Calculated properties

Hf2MnRh, (110) film, about 9 Å thick, with Ir for the outermost Mn by HSE06 hybrid DFT → calculated energy gap 0.00 eV
CuGa3Al2O8 (Imm2), fluorine substitutional on oxygen (next to 2 Al and 2 Ga), 1 out of 16 by r2SCAN meta-GGA → calculated gap between the highest occupied and lowest unoccupied levels 0.000 eV
SrCa4S5 (C2/m), (110) surface, 11.4 Å film by GGA-PBEsol → electron affinity 2.51 eV
Zn2In2S5 (R3m), bromine substitutional on sulfur (next to 1 Zn), 1 out of 20 by BEEF-vdW (remark: doubtful: it includes the strain energy of another functional's geometry) → substitution energy 0.35 eV
NaSbSeS (P2/m) by LAK → conduction-band effective mass 0.26 m₀
La6SiGe2Se3 (P-1), tin substitutional on germanium, 1 out of 6 by GGA-PBEsol → calculated gap between the highest occupied and lowest unoccupied levels 0.000 eV
SrZnSbF (P4/nmm), neutral O interstitial, 32-atom cell, from the pure elements by rMS-RPBEl (remark: doubtful: it includes the strain energy of another functional's geometry) → energy of formation -1.61 eV
ZrSSe (P3m1), neutral antisite sulfur on the selenium sublattice (site 1 of 4), 36-site supercell by r2SCAN+D3(BJ) → mean outward relaxation of the nearest neighbours around the defect -0.036 angstrom, greatest distance moved by any host atom 0.038 angstrom
RbAg2FeV2O8 (P-3) by PBEsol+DMFT (remark: not the ground state) → maximum dynamically screened moment of a d shell in the paramagnetic state 4.658 μB, highest instantaneous on-site magnetic moment of the d electrons 4.693 μB
ErMn2Ge2 (I4/mmm), (100) surface, 3.9 Å film by GGA-PBEsol → average nearest-neighbor distance 2.496 angstrom, film thickness measured between the outermost atomic centers 2.614 angstrom, smallest interatomic separation 2.385 angstrom
FeCoNi2B2 (Cm), zinc substitutional on cobalt, 1 out of 6 by r2SCAN+rVV10 → near-Fermi-level density of states (DOS, window half-width ≈ 0.4 eV) 0.613 states/eV per atom, spin polarization ratio near the Fermi energy -55.83 %, total spin magnetic moment of the cell 23.72 μB, maximum local spin moment 2.536 μB
ordered Hg0.6Zn0.4Te (F222), aluminum substitutional on zinc, 1 out of 6 by r2SCAN meta-GGA → length of lattice vector a 6.379 angstrom, b-axis length 6.372 angstrom, cell length c 32.50 angstrom, mean dopant-site bond length (CN = 4) 2.668 angstrom, ΔV/V (per-atom volumes) 1.455 %